Relaxed structures from a DFT study of a Ge dangling bond (backed by three Ge) near the interface of Al2O3 on Ge(001)

They can include metastable forms and reference structures, such as a clean host or a free molecule. Learned potentials proposed many of the starting structures, and made any amorphous part.

A reaction's end (Al52FGe96H5O90), relaxed in r2SCAN:
244
Lattice="11.3521 0 0 0 11.3521 0 0.9681 0.4424 29.8057" pbc="T T T"
O 8.535 8.762 0.087
Ge 5.038 10.566 0.434
Ge 2.082 1.96 0.515
Ge 4.414 4.229 0.476
Ge 7.506 1.417 0.698
Ge 10.608 4.866 0.725
Ge 1.086 6.532 0.806
Ge 7.479 7.451 0.826
Ge 9.898 9.716 0.873
Ge 3.37 0.314 1.892
Ge 5.993 2.929 1.913
Ge 0.315 3.025 1.91
Ge 3.094 5.733 1.947
Ge 5.849 8.791 1.984
Ge 8.864 5.848 2.091
Ge 0.26 8.467 2.064
Ge 8.793 0.055 2.202
Ge 1.78 10.108 3.217
Ge 4.489 7.237 3.329
Ge 10.312 1.541 3.386
Ge 7.362 4.399 3.365
Ge 4.66 1.582 3.499
Ge 1.781 4.293 3.456
Ge 7.358 9.985 3.545
Ge 10.209 7.219 3.614
Ge 0.388 0.118 4.775
Ge 8.828 2.959 4.776
Ge 5.955 5.837 4.778
Ge 3.108 8.662 4.76
Ge 6.008 0.114 4.91
Ge 3.182 2.93 4.899
Ge 0.337 5.729 4.861
Ge 8.793 8.627 4.973
Ge 1.723 7.217 6.232
Ge 4.552 10.022 6.238
Ge 10.278 10.084 6.248
Ge 1.764 1.497 6.284
Ge 7.45 1.544 6.271
Ge 10.248 4.334 6.251
Ge 4.58 4.407 6.251
Ge 7.369 7.176 6.303
Ge 8.868 0.128 7.693
Ge 0.311 2.923 7.674
Ge 6.001 2.967 7.655
Ge 8.83 5.749 7.665
Ge 3.151 5.807 7.666
Ge 0.3 8.617 7.657
Ge 5.965 8.624 7.687
Ge 3.173 11.42 7.68
Ge 4.602 1.504 9.076
Ge 10.274 1.525 9.128
Ge 7.427 4.347 9.085
Ge 1.737 4.357 9.094
Ge 4.556 7.208 9.098
Ge 10.235 7.181 9.088
Ge 1.737 10.014 9.063
Ge 7.421 10.039 9.097
Ge 3.143 2.876 10.491
Ge 8.816 2.924 10.513
Ge 6.008 5.785 10.458
Ge 11.667 5.78 10.526
Ge 3.121 8.611 10.495
Ge 8.82 8.589 10.521
Ge 0.37 11.439 10.487
Ge 6.034 11.48 10.537
Ge 4.618 4.308 11.809
Ge 10.233 4.327 11.916
Ge 7.364 7.175 11.947
Ge 10.309 10.024 11.864
Ge 4.53 10.051 11.872
Ge 1.757 1.45 11.991
Ge 7.465 1.526 12.012
Ge 1.726 7.226 11.959
Ge 3.204 5.699 13.184
Ge 11.596 2.837 13.341
Ge 8.8 5.724 13.329
Ge 5.889 8.639 13.29
Ge 8.971 11.403 13.334
Ge 5.977 2.988 13.358
Ge 11.682 8.707 13.396
Ge 3.21 11.389 13.455
Ge 1.77 4.284 14.557
Ge 7.373 10.075 14.601
Ge 4.482 7.124 14.673
Ge 10.172 7.253 14.659
Ge 4.707 1.462 14.83
Ge 7.479 4.267 14.856
Ge 10.33 1.422 14.963
Ge 1.76 10.054 15
Ge 11.671 5.76 15.798
Ge 6.644 0.58 15.979
Ge 3.013 2.756 16.026
Ge 6.276 6.053 15.993
Ge 8.569 8.552 16.017
Ge 8.401 2.351 16.142
Ge 2.777 8.129 16.171
Ge 0.653 0.35 16.565
O 7.465 7.236 16.647
O 1.369 6.945 16.765
H 10.972 4.99 16.931
O 1.724 1.877 17.063
O 9.133 9.472 17.364
F 4.253 10.659 17.368
H 6.529 11.478 17.409
O 3.373 3.652 17.537
O 6.063 3.18 17.568
O 3.637 8.167 17.632
O 5.711 5.908 17.708
O 8.716 2.474 17.925
O 6.482 9.198 18.14
O 11.617 11.058 18.111
Al 4.949 4.338 18.202
Al 4.691 9.323 18.448
Al 1.776 3.185 18.551
Al 0.976 6.761 18.573
Al 6.508 7.422 18.584
H 5.032 1.163 18.692
O 1.694 5.111 18.818
Al 7.047 2.526 18.875
O 11.387 3.071 18.975
Al 8.322 9.345 18.953
O 1.202 8.361 19.104
O 5.781 1.226 19.295
O 10.733 6.202 19.325
O 8.105 7.563 19.363
Al 11.638 9.793 19.382
Al 9.857 2.21 19.526
O 5.1 7.844 19.619
O 4.431 4.727 19.806
O 10.02 9.16 19.842
O 4.41 10.399 19.924
O 8.142 1.757 20.115
O 6.872 3.818 20.094
Al 11.138 4.578 20.058
O 7.686 10.591 20.067
O 2.511 2.999 20.177
Al 2.726 4.913 20.321
Al 9.742 7.427 20.317
Al 6.011 11.108 20.283
O 10.274 0.693 20.574
O 9.69 3.724 20.628
O 1.339 10.687 20.686
O 2.939 6.569 21.043
Al 3.072 10.476 21.09
Al 5.638 4.465 21.192
Al 4.495 7.549 21.227
Al 8.549 0.336 21.302
O 1.052 4.927 21.275
Al 8.131 3.216 21.355
Al 11.629 0.439 21.654
O 5.608 6.178 21.688
O 11.152 7.35 21.715
O 8.742 6.991 21.818
Al 2.694 2.418 21.867
Al 1.382 6.578 21.919
O 3.413 0.67 22.016
O 3.488 8.998 22.016
O 6.203 11.515 21.994
O 4.507 3.365 22.062
O 6.252 8.554 22.161
O 0.947 1.915 22.3
Al 7.039 6.995 22.312
O 8.575 1.78 22.436
O 7.226 4.302 22.442
O 8.492 10.402 22.683
Al 4.862 0.612 23.077
Al 10.009 7.116 23.053
Al 6.76 9.906 23.15
O 11.263 10.907 23.156
O 2.537 3.266 23.5
O 1.728 6.662 23.578
Al 4.257 3.501 23.822
Al 3.844 9.082 23.766
O 5.087 10.404 23.9
Al 0.854 2.703 24.033
O 7.362 6.485 23.993
Al 9.743 10.288 23.983
Al 8.787 1.888 24.145
Al 7.095 4.618 24.164
O 10.36 5.807 24.237
O 9.986 8.48 24.169
O 4.804 1.866 24.303
O 10.25 2.898 24.368
O 4.423 7.63 24.421
O 7.338 2.777 24.641
O 5.272 4.801 24.552
O 2.566 10.024 24.643
Al 1.032 10.925 24.561
Al 12.108 5.931 24.722
O 7.137 9.174 24.868
O 1.29 1.248 25.046
O 8.999 11.655 24.957
O 0.82 4.24 25.181
Al 9.925 4.391 25.379
Al 7.629 7.516 25.393
Al 4.899 6.369 25.455
O 11.184 10.092 25.578
O 8.151 4.73 25.713
Al 10.71 8.273 25.938
Al 5.154 1.511 26.048
O 12.017 6.996 26.136
O 6.558 0.422 26.19
Al 6.412 10.02 26.304
O 3.711 0.591 26.437
Al 7.286 3.263 26.387
O 9.039 7.675 26.419
Al 3.242 10.153 26.363
O 6.334 6.919 26.493
O 2.757 3.103 26.622
Al 2.112 1.449 26.738
O 3.777 5.891 26.735
Al 8.385 11.739 26.714
O 5.605 3.029 26.839
Al 0.908 3.84 26.957
O 10.439 4.037 27.044
O 2.762 8.513 26.968
O 4.874 9.627 26.993
O 8.448 2.177 27.06
O 1.689 10.977 27.221
Al 2.15 6.833 27.267
O 7.919 10.011 27.336
Al 11.258 10.594 27.429
O 9.989 0.421 27.541
O 11.948 2.174 27.51
Al 3.494 4.331 27.584
O 10.715 8.928 27.659
Al 10.139 2.287 27.789
O 1.786 5.082 27.857
Al 8.98 8.704 27.949
Al 6.394 6.843 28.293
Al 3.879 8.625 28.442
O 6.273 5.2 28.887
O 8.001 7.488 28.901
H 5.558 10.523 28.888
O 2.635 1.362 28.984
O 2.543 7.331 28.973
Al 2.132 11.05 28.989
O 5.239 7.794 29.095
H 10.991 5.038 29.159
O 11.765 10.822 29.304
O 3.973 3.77 29.359
O 9.683 2.576 29.49
O 3.283 9.925 29.471
O 7.343 0.735 29.692

A reaction's end (Al52FGe96H5O90), relaxed in r2SCAN:
244
Lattice="11.3521 0 0 0 11.3521 0 0.9681 0.4424 29.8057" pbc="T T T"
O 8.526 8.756 0.079
Ge 5.025 10.589 0.417
Ge 2.063 1.967 0.519
Ge 4.401 4.239 0.48
Ge 7.484 1.436 0.682
Ge 10.598 4.899 0.728
Ge 1.081 6.556 0.811
Ge 7.464 7.457 0.838
Ge 9.882 9.72 0.875
Ge 3.364 0.34 1.887
Ge 5.985 2.953 1.912
Ge 0.303 3.054 1.909
Ge 3.087 5.758 1.951
Ge 5.839 8.821 1.972
Ge 8.858 5.874 2.101
Ge 0.249 8.491 2.071
Ge 8.783 0.084 2.184
Ge 1.765 10.149 3.211
Ge 4.476 7.279 3.325
Ge 10.293 1.579 3.38
Ge 7.347 4.433 3.364
Ge 4.646 1.619 3.495
Ge 1.767 4.326 3.457
Ge 7.344 10.024 3.535
Ge 10.196 7.253 3.62
Ge 3.098 8.717 4.75
Ge 0.377 0.166 4.769
Ge 8.814 3.005 4.772
Ge 5.947 5.884 4.773
Ge 5.996 0.158 4.9
Ge 3.173 2.973 4.899
Ge 0.325 5.771 4.863
Ge 8.783 8.676 4.969
Ge 4.57 4.461 6.245
Ge 1.71 7.28 6.212
Ge 4.534 10.086 6.234
Ge 10.267 10.139 6.243
Ge 1.747 1.55 6.283
Ge 7.43 1.598 6.257
Ge 10.226 4.388 6.251
Ge 7.355 7.232 6.301
Ge 3.138 5.88 7.638
Ge 0.3 8.681 7.649
Ge 3.162 0.137 7.688
Ge 8.855 0.197 7.673
Ge 0.295 2.985 7.668
Ge 5.994 3.026 7.651
Ge 8.818 5.816 7.672
Ge 5.95 8.693 7.674
Ge 4.584 1.591 9.086
Ge 10.251 1.592 9.117
Ge 1.719 4.448 9.061
Ge 7.414 4.407 9.089
Ge 4.532 7.282 9.075
Ge 10.238 7.256 9.085
Ge 1.724 10.082 9.068
Ge 7.406 10.12 9.072
Ge 5.975 5.86 10.428
Ge 0.349 0.169 10.475
Ge 6.03 0.206 10.527
Ge 3.119 3.004 10.472
Ge 8.823 3.004 10.523
Ge 11.665 5.848 10.527
Ge 3.113 8.678 10.497
Ge 8.826 8.696 10.486
Ge 4.561 4.451 11.825
Ge 1.708 1.597 11.937
Ge 10.263 4.385 11.945
Ge 7.363 7.264 11.855
Ge 4.528 10.128 11.857
Ge 10.275 10.137 11.871
Ge 7.457 1.611 12.007
Ge 1.713 7.299 11.972
Ge 8.794 5.845 13.249
Ge 5.94 8.707 13.231
Ge 5.952 3.107 13.299
Ge 3.146 5.794 13.287
Ge 3.157 11.543 13.322
Ge 9.014 0.215 13.38
Ge 11.596 2.902 13.438
Ge 11.632 8.767 13.368
Ge 7.425 10.141 14.533
Ge 4.669 1.563 14.705
Ge 1.754 4.362 14.7
Ge 4.56 7.232 14.661
Ge 10.179 7.271 14.653
Ge 7.491 4.383 14.756
Ge 1.647 10.271 14.81
Ge 10.17 1.661 15.148
F 4.622 10.08 15.79
Ge 6.536 0.593 15.881
Ge 11.526 5.746 15.912
Ge 3.259 8.866 15.905
Ge 6.285 6.097 15.976
Ge 8.597 8.615 15.991
Ge 3.103 2.819 16.101
Ge 7.997 2.533 16.346
Ge 0.602 0.421 16.583
O 7.428 7.344 16.685
H 10.646 4.814 16.775
O 0.975 6.959 16.908
O 1.8 1.887 17.114
H 6.125 9.524 17.094
H 6.131 0.263 17.31
O 6.397 3.169 17.36
O 8.928 9.624 17.373
O 3.186 8.835 17.629
O 3.592 3.557 17.652
O 5.783 5.882 17.716
O 6.031 9.123 17.966
O 8.71 2.315 18.059
O 11.808 10.857 18.057
Al 5.253 4.237 18.381
Al 6.565 7.387 18.512
Al 1.849 3.125 18.59
Al 0.926 6.704 18.613
Al 4.423 9.048 18.765
Al 7.036 2.388 18.946
O 1.649 5.033 18.857
O 11.42 2.988 19.018
Al 8.608 9.418 19.072
O 5.774 1.225 19.153
O 10.687 6.136 19.376
O 8.091 7.714 19.358
O 1.316 8.163 19.446
Al 11.844 9.69 19.403
Al 9.854 2.186 19.542
O 6.598 3.92 19.729
O 5.111 7.711 19.654
O 4.368 4.776 19.821
O 10.181 9.112 19.842
O 4.363 10.376 19.918
O 7.671 10.591 19.997
Al 11.213 4.525 20.058
O 2.507 2.99 20.244
Al 5.975 11.24 20.157
O 8.07 1.855 20.342
Al 2.714 4.909 20.358
Al 9.824 7.384 20.366
O 10.21 0.648 20.556
O 9.768 3.686 20.7
O 1.36 10.687 20.72
Al 5.615 4.397 21.13
O 3.009 6.529 21.16
Al 3.078 10.476 21.156
O 1.062 4.964 21.312
Al 4.557 7.471 21.352
Al 8.448 11.653 21.364
Al 8.387 3.089 21.602
Al 11.576 0.422 21.65
O 5.669 6.08 21.718
O 8.762 6.951 21.798
O 11.144 7.357 21.754
Al 2.714 2.368 21.885
Al 1.404 6.632 21.919
O 6.269 11.509 21.928
O 3.455 0.646 22.044
O 3.511 8.981 22.033
O 4.574 3.271 22.069
O 6.225 8.461 22.145
O 0.95 1.87 22.322
Al 7.077 6.933 22.298
O 7.268 4.191 22.351
O 8.773 1.642 22.582
O 8.471 10.304 22.674
Al 4.942 0.605 23.047
Al 10.01 7.073 23.075
Al 6.755 9.812 23.142
O 11.251 10.866 23.157
O 2.574 3.226 23.502
O 1.696 6.733 23.595
Al 4.298 3.444 23.817
Al 3.853 9.062 23.785
O 5.127 10.375 23.851
O 7.425 6.417 23.963
Al 9.741 10.227 23.974
Al 0.888 2.676 24.051
Al 7.116 4.557 24.111
O 10.373 5.762 24.239
O 9.969 8.434 24.189
O 4.847 1.815 24.315
Al 8.856 1.814 24.294
O 10.286 2.872 24.429
O 4.451 7.582 24.375
O 5.308 4.76 24.527
O 7.37 2.742 24.594
O 2.588 10.014 24.644
Al 1.036 10.896 24.56
Al 12.127 5.913 24.719
O 7.135 9.092 24.856
O 9.016 11.544 25
O 1.309 1.216 25.054
O 0.87 4.225 25.177
Al 9.934 4.38 25.398
Al 4.906 6.327 25.441
Al 7.659 7.441 25.391
O 11.216 10.042 25.587
O 8.156 4.696 25.688
Al 10.721 8.238 25.953
Al 5.179 1.455 26.061
O 12.014 6.957 26.147
O 6.58 11.712 26.195
Al 6.427 9.955 26.296
Al 7.304 3.228 26.352
O 9.054 7.618 26.434
Al 3.237 10.137 26.375
O 3.724 0.567 26.457
O 6.345 6.865 26.474
O 2.768 3.085 26.649
O 3.77 5.866 26.714
Al 8.396 11.661 26.748
Al 2.126 1.429 26.758
O 5.653 2.966 26.831
O 8.511 2.13 26.931
Al 0.916 3.826 26.957
O 2.754 8.492 26.958
O 4.875 9.583 26.952
O 10.454 4.038 27.051
O 1.697 10.96 27.229
Al 2.143 6.818 27.27
O 7.922 9.944 27.34
Al 11.271 10.556 27.444
O 11.944 2.154 27.491
Al 3.471 4.334 27.61
O 9.991 11.728 27.579
O 10.725 8.89 27.668
Al 10.148 2.261 27.773
O 1.78 5.072 27.867
Al 8.995 8.653 27.967
Al 6.405 6.813 28.283
Al 3.884 8.599 28.43
O 6.247 5.176 28.868
O 8.008 7.447 28.913
H 5.544 10.546 28.871
O 2.619 1.357 28.989
O 2.558 7.313 28.97
Al 2.141 11.037 29.001
O 5.257 7.784 29.066
H 10.982 5.076 29.16
O 11.776 10.793 29.305
O 9.627 2.597 29.436
O 3.962 3.772 29.362
O 3.304 9.911 29.446
O 7.328 0.758 29.656

A reaction's end (Al52FGe96H5O90), relaxed in r2SCAN:
244
Lattice="11.3521 0 0 0 11.3521 0 0.9681 0.4424 29.8057" pbc="T T T"
O 8.517 8.773 0.095
Ge 5.015 10.578 0.425
Ge 2.069 1.967 0.515
Ge 4.403 4.239 0.481
Ge 7.489 1.425 0.696
Ge 10.589 4.879 0.713
Ge 1.071 6.54 0.806
Ge 7.46 7.46 0.829
Ge 9.882 9.723 0.88
Ge 3.349 0.322 1.892
Ge 5.976 2.936 1.913
Ge 0.289 3.033 1.9
Ge 3.071 5.736 1.951
Ge 5.819 8.798 1.974
Ge 8.844 5.854 2.088
Ge 0.237 8.469 2.068
Ge 8.767 0.06 2.203
Ge 1.751 10.118 3.213
Ge 4.459 7.25 3.327
Ge 10.282 1.553 3.381
Ge 7.337 4.409 3.362
Ge 4.634 1.594 3.498
Ge 1.749 4.299 3.454
Ge 7.323 9.992 3.542
Ge 10.182 7.225 3.615
Ge 0.353 0.126 4.769
Ge 8.794 2.966 4.773
Ge 5.923 5.845 4.772
Ge 3.073 8.673 4.756
Ge 5.973 0.121 4.909
Ge 3.148 2.936 4.897
Ge 0.305 5.735 4.863
Ge 8.757 8.632 4.968
Ge 10.208 4.342 6.248
Ge 4.544 4.417 6.246
Ge 1.688 7.231 6.231
Ge 4.507 10.037 6.236
Ge 10.239 10.094 6.241
Ge 1.723 1.504 6.277
Ge 7.41 1.554 6.268
Ge 7.331 7.182 6.298
Ge 8.825 0.134 7.686
Ge 0.267 2.928 7.665
Ge 5.959 2.976 7.655
Ge 3.113 5.816 7.662
Ge 8.786 5.753 7.662
Ge 0.257 8.628 7.656
Ge 5.917 8.631 7.673
Ge 3.124 11.433 7.681
Ge 4.547 1.523 9.076
Ge 10.225 1.537 9.12
Ge 1.69 4.366 9.078
Ge 7.383 4.354 9.091
Ge 4.516 7.219 9.095
Ge 10.189 7.186 9.082
Ge 1.684 10.03 9.068
Ge 7.366 10.043 9.079
Ge 3.088 2.905 10.494
Ge 8.771 2.928 10.518
Ge 5.966 5.8 10.463
Ge 11.619 5.775 10.515
Ge 3.069 8.617 10.486
Ge 8.755 8.588 10.5
Ge 5.975 11.481 10.516
Ge 11.66 11.459 10.491
Ge 4.554 4.351 11.818
Ge 10.216 10.036 11.835
Ge 10.192 4.33 11.924
Ge 1.669 7.227 11.94
Ge 4.476 10.057 11.86
Ge 1.688 1.489 11.987
Ge 7.396 1.522 11.989
Ge 7.327 7.179 11.962
Ge 3.148 5.74 13.218
Ge 5.918 2.996 13.323
Ge 5.837 8.65 13.287
Ge 11.581 8.688 13.328
Ge 8.871 11.389 13.324
Ge 11.537 2.858 13.384
Ge 8.773 5.722 13.352
Ge 3.138 11.412 13.408
Ge 1.719 4.336 14.6
Ge 7.289 10.066 14.636
Ge 4.47 7.148 14.712
Ge 10.145 7.258 14.692
Ge 4.61 1.506 14.777
Ge 7.441 4.222 14.835
Ge 10.24 1.37 14.936
Ge 1.649 10.032 14.861
Ge 11.724 5.87 15.873
Ge 6.506 0.585 15.98
Ge 2.914 2.754 16.029
Ge 6.241 5.999 15.975
Ge 8.507 8.527 16.035
Ge 2.783 8.289 16.137
Ge 8.34 2.306 16.153
Ge 0.554 0.253 16.476
O 7.437 7.163 16.693
O 1.614 1.749 16.837
O 1.456 7.074 16.815
H 11.035 5.138 17.029
O 3.59 9.109 17.415
O 9.071 9.451 17.373
H 6.134 11.466 17.371
O 6.078 3.185 17.588
O 3.312 3.426 17.651
O 5.595 5.871 17.66
O 8.734 2.483 17.9
O 11.541 11.038 18.066
Al 4.879 4.267 18.201
O 6.451 9.118 18.171
Al 6.552 7.318 18.549
Al 0.973 6.853 18.629
Al 1.984 2.443 18.736
Al 4.759 9.149 18.666
Al 7.093 2.562 18.893
O 1.677 5.276 18.907
F 2.807 0.943 18.968
H 4.89 1.381 19.025
O 11.58 2.873 18.998
Al 8.341 9.31 18.993
O 1.276 8.442 19.141
O 10.734 6.23 19.308
O 5.783 1.311 19.392
O 8.096 7.531 19.394
Al 11.643 9.836 19.403
Al 9.957 2.174 19.514
O 5.023 7.665 19.577
O 4.461 4.693 19.818
O 10.031 9.134 19.834
Al 11.342 4.556 19.925
O 4.498 10.385 19.904
O 7.699 10.604 20.047
O 8.21 1.761 20.096
O 6.962 3.857 20.101
O 2.549 3.074 20.321
Al 2.725 4.914 20.306
Al 9.781 7.398 20.34
Al 6.054 11.172 20.306
O 9.815 3.722 20.507
O 10.317 0.651 20.586
O 1.336 10.685 20.726
Al 3.089 10.521 21.04
O 2.993 6.532 21.135
Al 5.684 4.438 21.187
Al 8.594 0.346 21.3
Al 8.263 3.267 21.323
O 1.051 4.927 21.322
Al 4.523 7.507 21.291
Al 11.654 0.439 21.7
O 5.662 6.145 21.694
O 11.191 7.37 21.72
O 8.785 7.002 21.838
Al 2.746 2.417 21.937
Al 1.404 6.555 21.948
O 3.465 0.67 22.015
O 3.526 9.03 21.978
O 6.248 11.508 22.023
O 4.633 3.317 22.113
O 6.267 8.525 22.125
Al 7.086 6.968 22.311
O 8.658 1.803 22.417
O 0.995 1.898 22.359
O 7.375 4.343 22.441
O 8.513 10.394 22.669
Al 4.897 0.607 23.096
Al 10.059 7.123 23.065
Al 6.775 9.886 23.131
O 11.271 10.909 23.19
O 2.603 3.271 23.544
O 1.719 6.71 23.612
Al 3.84 9.09 23.746
Al 4.33 3.488 23.85
O 5.106 10.385 23.896
O 7.385 6.497 24.003
Al 9.748 10.285 23.987
Al 8.82 1.898 24.136
Al 0.897 2.71 24.065
Al 7.151 4.627 24.156
O 10.004 8.483 24.186
O 4.827 1.839 24.34
O 10.381 5.811 24.259
O 10.281 2.901 24.393
O 4.433 7.624 24.377
O 7.362 2.779 24.626
O 5.327 4.805 24.56
O 2.579 10.03 24.649
Al 1.041 10.931 24.589
Al 12.125 5.936 24.747
O 7.16 9.175 24.856
O 9.009 11.658 24.952
O 1.311 1.251 25.082
O 0.855 4.245 25.2
Al 9.945 4.394 25.393
Al 4.919 6.379 25.437
Al 7.654 7.522 25.397
O 11.199 10.091 25.605
O 8.173 4.729 25.72
Al 10.725 8.275 25.956
Al 5.164 1.5 26.08
O 6.572 0.419 26.2
O 12.026 6.995 26.166
Al 6.428 10.017 26.296
Al 7.298 3.26 26.373
O 9.055 7.674 26.433
Al 3.258 10.15 26.368
O 3.724 0.583 26.473
O 6.343 6.938 26.49
O 2.772 3.097 26.652
O 3.792 5.893 26.72
Al 8.399 11.741 26.711
Al 2.126 1.445 26.777
O 5.621 3.028 26.845
Al 0.928 3.841 26.977
O 2.781 8.511 26.972
O 4.893 9.622 26.992
O 8.462 2.181 27.054
O 10.46 4.044 27.059
O 1.697 10.968 27.239
Al 2.165 6.833 27.274
O 7.933 10.009 27.331
Al 11.264 10.594 27.444
O 9.997 0.424 27.55
O 11.957 2.178 27.538
Al 3.516 4.338 27.586
O 10.724 8.928 27.683
Al 10.146 2.292 27.796
O 1.81 5.087 27.872
Al 8.987 8.705 27.958
Al 6.395 6.849 28.29
Al 3.889 8.627 28.45
O 6.253 5.208 28.885
O 8.001 7.487 28.904
H 5.546 10.543 28.872
O 2.643 1.355 28.988
O 2.55 7.337 28.979
Al 2.136 11.042 29.004
H 10.974 5.054 29.145
O 5.249 7.8 29.106
O 11.766 10.83 29.323
O 3.975 3.769 29.367
O 9.672 2.584 29.494
O 3.291 9.921 29.485
O 7.323 0.747 29.69
